{"formula": "face-centered cubic Al(100) on top of orthorhombic TaVO5(100)", "xc": "r2SCAN+rVV10", "remark": "this method failed a lab check: work of separation", "ideal work of separation [J m⁻²]": 0.77}